{"formula": "Ba2CoWO6", "sg": "Fm-3m", "case": "N incorporated on the O sublattice (NO), 8.33% N", "xc": "DFT (PBEsol)", "length of lattice vector a [Å]": 7.995, "mean dopant–neighbour distance over the 2 closest atoms [Å]": 1.868, "relative change in volume per atom [%]": -0.990}
{"formula": "Ca3Au2Zn9", "sg": "C2/m", "xc": "r2SCAN meta-GGA", "length of lattice vector a [Å]": 13.89, "cell length b [Å]": 8.937, "c [Å]": 4.358}
{"formula": "HfZr4CN4", "sg": "I4mm", "case": "S incorporated on the N sublattice (SN) (site 2 of 4), 1 in 20", "xc": "r2SCAN meta-GGA", "length of lattice vector a [Å]": 3.272, "c [Å]": 23.16, "mean dopant–neighbour distance over the 6 closest atoms [Å]": 2.483, "relative change in volume per atom [%]": 1.873}
{"formula": "Cd5HgSSe5", "sg": "R3", "xc": "r2SCAN meta-GGA", "length of lattice vector a [Å]": 7.472, "c [Å]": 21.11}
{"formula": "Tl2CuAsO4", "sg": "P21", "xc": "r2SCAN meta-GGA", "length of lattice vector a [Å]": 6.286, "cell length b [Å]": 5.245, "c [Å]": 8.669, "interaxial angle β in the conventional cell [°]": 98.11}
{"formula": "MgAg2InF7", "sg": "Imma", "case": "Cd substituting for In, 1 in 4", "xc": "r2SCAN meta-GGA", "length of lattice vector a [Å]": 7.466, "cell length b [Å]": 10.64, "c [Å]": 7.698, "mean dopant–neighbour distance over the 6 closest atoms [Å]": 2.236, "relative change in volume per atom [%]": -0.827}
{"formula": "tantalum disilicide", "sg": "P3112", "case": "Sc incorporated on the Ta sublattice (ScTa), 1 in 9", "xc": "r2SCAN meta-GGA", "length of lattice vector a [Å]": 4.790, "c [Å]": 6.595, "mean dopant–neighbour distance over the 10 closest atoms [Å]": 2.722, "relative change in volume per atom [%]": 1.047}
{"formula": "VOF", "sg": "P41212", "xc": "r2SCAN meta-GGA", "length of lattice vector a [Å]": 4.629, "c [Å]": 6.106}
{"formula": "SrAu2SnSe4", "sg": "I222", "xc": "DFT (PBEsol)", "length of lattice vector a [Å]": 6.800, "cell length b [Å]": 7.898, "c [Å]": 8.056, "calculated density [g/cm3]": 7.032, "average nearest-neighbor distance [Å]": 2.564, "min. internuclear distance [Å]": 2.459}
{"formula": "orthorhombic CuGeO3", "sg": "Pmma", "case": "Au substituting for Ge, 1 in 6", "xc": "r2SCAN+rVV10", "remark": "not the ground state", "length of lattice vector a [Å]": 8.322, "cell length b [Å]": 2.994, "c [Å]": 4.759, "mean dopant–neighbour distance over the 4 closest atoms [Å]": 2.099, "relative change in volume per atom [%]": 1.770}
{"formula": "A15 Nb3Te", "case": "In incorporated on the Nb sublattice (InNb), 1 in 24", "xc": "r2SCAN meta-GGA", "length of lattice vector a [Å]": 5.295, "mean dopant–neighbour distance over the 14 closest atoms [Å]": 3.122, "relative change in volume per atom [%]": 1.525}
{"formula": "Ga3PAsSb", "sg": "P-4m2", "case": "Bi substituting for As, 1 in 4", "xc": "r2SCAN meta-GGA", "length of lattice vector a [Å]": 4.108, "c [Å]": 17.39, "mean dopant–neighbour distance over the 4 closest atoms [Å]": 2.660, "relative change in volume per atom [%]": 2.861}
{"formula": "Hf8Al2C3N3", "sg": "P-3m1", "case": "As incorporated on the N sublattice (AsN) (site 2 of 2), 1 in 9", "xc": "r2SCAN meta-GGA", "length of lattice vector a [Å]": 3.276, "c [Å]": 24.86, "mean dopant–neighbour distance over the 6 closest atoms [Å]": 2.488, "relative change in volume per atom [%]": 2.542}
{"formula": "1T-titanium disulphide", "sg": "P-3m1", "case": "Ge incorporated on the S sublattice (GeS), 1 in 18", "xc": "r2SCAN+rVV10", "length of lattice vector a [Å]": 3.392, "c [Å]": 5.678, "mean dopant–neighbour distance over the 3 closest atoms [Å]": 2.669, "relative change in volume per atom [%]": -2.136}
{"formula": "Ca6AuZn5", "sg": "C2/m", "xc": "DFT (PBEsol)", "length of lattice vector a [Å]": 5.110, "cell length b [Å]": 15.32, "c [Å]": 7.176}
{"formula": "chalcopyrite cadmium silicon diarsenide", "case": "Bi incorporated on the Cd sublattice (BiCd), 25% Bi", "xc": "r2SCAN meta-GGA", "length of lattice vector a [Å]": 6.147, "c [Å]": 10.53, "mean dopant–neighbour distance over the 4 closest atoms [Å]": 2.845, "relative change in volume per atom [%]": 3.727}
{"formula": "La3YO6", "sg": "P-6m2", "xc": "r2SCAN meta-GGA", "length of lattice vector a [Å]": 6.253, "c [Å]": 6.443}
{"formula": "LaPd5Ag2", "sg": "C2/m", "case": "Pt incorporated on the Pd sublattice (PtPd) (next to 4 Ag, 2 La and 6 Pd), 1 in 20", "xc": "r2SCAN meta-GGA", "length of lattice vector a [Å]": 5.957, "cell length b [Å]": 5.955, "c [Å]": 8.363, "mean dopant–neighbour distance over the 12 closest atoms [Å]": 2.907, "relative change in volume per atom [%]": 0.079}
{"formula": "Ge4Si11C", "sg": "Cm", "xc": "DFT (PBEsol)", "length of lattice vector a [Å]": 16.47, "cell length b [Å]": 3.780, "c [Å]": 12.57}
{"formula": "Au7Bi", "sg": "Fm-3m", "xc": "r2SCAN meta-GGA", "length of lattice vector a [Å]": 8.469}
{"formula": "ZrNbRuC", "sg": "P-6m2", "xc": "r2SCAN meta-GGA", "length of lattice vector a [Å]": 3.146, "c [Å]": 13.64, "calculated density [g/cm3]": 8.444, "average nearest-neighbor distance [Å]": 2.364, "min. internuclear distance [Å]": 2.194}
{"formula": "Ti3Ag4", "sg": "I4/mmm", "xc": "r2SCAN meta-GGA", "length of lattice vector a [Å]": 3.316, "c [Å]": 21.50}
{"formula": "ordered CuIn0.75Ga0.25O2", "sg": "P2/m", "case": "S incorporated on the O sublattice (SO) (site 3 of 4), 1 in 16", "xc": "r2SCAN meta-GGA", "length of lattice vector a [Å]": 5.628, "cell length b [Å]": 3.256, "c [Å]": 11.57, "avg. dopant–NN distance [Å]": 2.097, "relative change in volume per atom [%]": 2.157}
{"formula": "CuCdBi", "sg": "F-43m", "xc": "DFT (PBEsol)", "length of lattice vector a [Å]": 6.416, "calculated density [g/cm3]": 9.679, "average nearest-neighbor distance [Å]": 2.778, "avg. distance from Cd to its 4 NNs [Å]": 2.778}
{"formula": "ordered HfS0.25Se0.25Te1.5", "sg": "Pm", "xc": "r2SCAN+D3(BJ)", "length of lattice vector a [Å]": 6.608, "cell length b [Å]": 3.819, "c [Å]": 13.88, "interaxial angle β in the conventional cell [°]": 90.02}
{"formula": "Ti2InN MAX phase", "case": "Ag incorporated on the Ti sublattice (AgTi), 1 in 16", "xc": "r2SCAN meta-GGA", "length of lattice vector a [Å]": 3.100, "c [Å]": 14.03, "mean dopant–neighbour distance over the 3 closest atoms [Å]": 2.542, "relative change in volume per atom [%]": 1.728}
{"formula": "YTi2Fe9", "sg": "R-3m", "xc": "r2SCAN meta-GGA", "remark": "doubtful", "length of lattice vector a [Å]": 4.945, "c [Å]": 23.71}
{"formula": "SrNi2Ga9", "sg": "P6/mmm", "xc": "r2SCAN meta-GGA", "length of lattice vector a [Å]": 7.875, "c [Å]": 3.918}
{"formula": "CeZnPO", "sg": "R-3m", "case": "S incorporated on the O sublattice (SO), 1 in 8", "xc": "DFT (PBEsol)", "length of lattice vector a [Å]": 3.979, "c [Å]": 30.63, "mean dopant–neighbour distance over the 4 closest atoms [Å]": 2.589, "relative change in volume per atom [%]": 3.036}
{"formula": "Ba2LaTaO6", "sg": "R-3", "case": "Pt incorporated on the Ta sublattice (PtTa), 1 in 4", "xc": "r2SCAN meta-GGA", "length of lattice vector a [Å]": 6.131, "c [Å]": 14.81, "mean dopant–neighbour distance over the 6 closest atoms [Å]": 1.985, "relative change in volume per atom [%]": -0.765}
{"formula": "Mn6FePt", "sg": "P4/mmm", "xc": "DFT (PBEsol)", "remark": "doubtful: the cells may be in different spin or electronic states, so their differences needn't come from the stated change", "length of lattice vector a [Å]": 3.580, "c [Å]": 7.064}
{"formula": "YCuS2", "sg": "P212121", "case": "Sb incorporated on the S sublattice (SbS) (site 1 of 2), 1 in 16", "xc": "r2SCAN meta-GGA", "length of lattice vector a [Å]": 4.237, "cell length b [Å]": 6.072, "c [Å]": 12.71, "mean dopant–neighbour distance over the 5 closest atoms [Å]": 2.792, "relative change in volume per atom [%]": 2.018}